{"formula": "trigonal SnTl2Sb2Se6", "sg": "P-3, #147", "xc": "an optimally tuned hybrid (PBE-based)", "tuned share of exact exchange at short range [%]": 23.5, "spread of the Wannier function that it's tuned on [Å²]": 3.80}
{"formula": "orthorhombic Cu2GeTeS2", "sg": "Imm2, #44", "xc": "r2SCAN", "energy of formation [eV/atom]": -0.3}
{"formula": "tetragonal AgCs3F6", "sg": "I4/mmm, #139", "xc": "r2SCAN", "bulk modulus [GPa]": 29}
{"formula": "BaMg2Cl6", "sg": "P-31m", "xc": "HSE06", "calculated least direct gap [eV]": 6.91, "calculated band gap with spin-orbit coupling [eV]": 6.85}
{"formula": "Ba2NH", "sg": "R-3m", "xc": "r2SCAN", "shear modulus [GPa]": 21, "Young's modulus [GPa]": 52}
{"formula": "stibnite Sb2S3", "sg": "Pnma", "xc": "HSE06", "calculated band gap [eV]": 1.8, "experimental value": "band gap = 1.7 eV (antimonite)"}
{"formula": "CuGe2P3", "sg": "Cc", "case": "(010) surface", "xc": "r2SCAN", "surface energy [J/m2]": 0.9}
{"formula": "NaNi4H8", "sg": "I-4m2", "xc": "r2SCAN", "energy of formation [eV/atom]": 0.0}